{"compound": "YZnIn", "space_group": "P63mc", "method": "r2SCAN meta-GGA", "ρλ product along the least favorable axis [×10⁻¹⁶ Ω m²]": 116}
{"compound": "RhAuZn2", "space_group": "#139", "method": "r2SCAN meta-GGA", "ρλ product along the least favorable axis [×10⁻¹⁶ Ω m²]": 15.8}
{"compound": "IrPd2Sn4", "space_group": "#166", "method": "r2SCAN meta-GGA", "ρλ product along the least favorable axis [×10⁻¹⁶ Ω m²]": 25.4}
{"compound": "Sc3CoRh2", "space_group": "#123", "method": "r2SCAN meta-GGA", "ρλ product along the least favorable axis [×10⁻¹⁶ Ω m²]": 20.7, "degree of spin polarization of the current [%]": 14}
{"compound": "URuB4", "space_group": "#65", "method": "r2SCAN meta-GGA", "ρλ product along the least favorable axis [×10⁻¹⁶ Ω m²]": 26.7}
{"compound": "CaCu2In9", "space_group": "#141", "method": "r2SCAN meta-GGA", "ρλ product along the least favorable axis [×10⁻¹⁶ Ω m²]": 27.3}
{"compound": "Sr2MnScSe5", "space_group": "Cmc21", "method": "r²SCAN+rVV10", "ρλ product along the least favorable axis [×10⁻¹⁶ Ω m²]": 648, "degree of spin polarization of the current [%]": 100}
{"compound": "La3Cu2Ga7", "space_group": "R-3m", "method": "r2SCAN meta-GGA", "ρλ product along the least favorable axis [×10⁻¹⁶ Ω m²]": 24.9}